Simulation summary

At the HSE06 (with PBE's spin-orbit coupling added) level, InHgTeCl3 in P21/m, no. 11 (gap: HSE06, wavelength: 589, thickness: 500) shows a calculated difference between the minimum direct and fundamental band gaps including spin–orbit coupling of 0.12 eV.
According to HSE06 (with PBE's spin-orbit coupling added), ordered Rb0.5K0.5Se in P-62m, no. 189 (gap: HSE06, wavelength: 480, thickness: 500) has a calculated difference between the minimum direct and fundamental band gaps including spin–orbit coupling of 0.37 eV.